First-principles data

## Cu4TiS4 (#121)
DFT (r2SCAN) results
G: 40 GPa
Young modulus: 103 GPa

## LiLaCuGe2 (#119)
DFT (r2SCAN) results
G: 57 GPa
Young modulus: 138 GPa

## HfTi6N7 (#148)
DFT (r2SCAN) results
G: 189 GPa
Young modulus: 465 GPa

## Sr32TaV7N32 (P1)
DFT (r2SCAN) results
G: 34 GPa
Young modulus: 87 GPa

## KMg4(PO4)3 (#2)
DFT (r2SCAN) results
G: 53 GPa
Young modulus: 134 GPa

## alpha2-Ti3Ga
DFT (r2SCAN) results
G: 59 GPa
Young modulus: 154 GPa

## Cu2Ga2SeS3 (C2)
r2SCAN+rVV10 results
G: 37 GPa
Young modulus: 97 GPa

## SrCaS2 (P4/mmm)
DFT (r2SCAN) results
G: 38 GPa
Young modulus: 94 GPa

## HfNb8B12 (#71)
DFT (r2SCAN) results
G: 219 GPa
Young modulus: 521 GPa

## CsYSe4 (#125)
DFT (r2SCAN) results
G: 21 GPa
Young modulus: 53 GPa

## BiPd2Te3 (P21)
DFT (r2SCAN) results
G: 26 GPa
Young modulus: 71 GPa

## AgIrS2 (#166)
r2SCAN+rVV10 results
G: 27 GPa
Young modulus: 76 GPa

## CrMnSb2 (#164)
DFT (r2SCAN) results
G: 37 GPa
Young modulus: 93 GPa

## NaYIrO4 (Amm2)
DFT (r2SCAN) results
G: 65 GPa
Young modulus: 167 GPa

## LaRh3Ge2 (#191)
r2SCAN+rVV10 results
G: 91 GPa
Young modulus: 231 GPa

## BeGeN2 (#33)
r2SCAN+rVV10 results
G: 158 GPa
Young modulus: 379 GPa